At the harmonic transition-state theory on rev-vdW-DF2 level, the elementary step acac* + HCOOH* -> Hacac* + HCOO* on the Mo(111) surface (Hacac: acetylacetone (enol), acac: acetylacetonate) (remark: this method missed its lab check on barriers) shows a log10 of the site-normalized forward rate constant in s⁻¹ at unit coverages, 200 °C of 5.1, a log10 of the site-normalized forward rate constant in s⁻¹ at unit coverages, 300 °C of 6.4, a log10 of the site-normalized forward rate constant in s⁻¹ at unit coverages, 400 °C of 7.2 and a common logarithm of the rate constant of the back reaction in s⁻¹ per site, at 300 °C and unit coverages of 6.9.
At the r2SCAN + T-matrix and Boltzmann transport level, Fe on Hf's site in monoclinic HfO2 (P21/c) (charge -1, 5 unpaired electrons, no free-carrier scattering, 1e20 defects/cm³, averaged over directions) (remark: this method missed its lab check on dopants that give free carriers; the defect's scattering is probably a little low; leaves out scattering by the defect's spin or reorientation; the host's anharmonic force constants fit less well than usual) shows a relative lowering of the 300 K lattice thermal conductivity of 11 % and a Δ(1/κ) at 300 K of 9.8 m K/kW.
At the RPBE//rev-vdW-DF2 level, CFC(O)CCO adsorbed on Cu(111) (remark: the same calculation in rev-vdW-DF2 missed its lab check) shows a formation energy w.r.t. H2O(g) + CH4(g) + HF(g) + H2(g) of 10.24 eV.
According to ωB97M-V//ωB97X-D3(BJ), the gas-phase dipolar dissociation e⁻ + CdH → Cd⁺ + H⁻ + e⁻ (remark: not checked against measurements) has an Eth (thermochemical, 0 K) of 8.85 eV.